First-principles data

Crystal; Symmetry; System; Theory; Remark; Top optical phonon [cm-1]
TiSnTe4; I-4; -; PET-OMAD-S (machine-learned potential); without LO-TO splitting; 291
LuScAu2O6; P2/m; on the lattice of ScGaAu2O6; r²SCAN; without LO-TO splitting; 847
NaAlS2; P-4m2; -; PET-OMAD-S (machine-learned potential); without LO-TO splitting; 484
ordered In0.8Ga0.2P; I-4; ε_[100] = -4.5%, uniaxial; r²SCAN; without LO-TO splitting; 361